Simulation summary

PBEsol+D3 run on Tl2AlGaSe4 (I-42m) (remark: doubtful: the cell and its end members may not have kept one structure) finished: energy of mixing from TlGaSe2 and TlAlSe2 in the I4/mcm structure = 0.823 meV/atom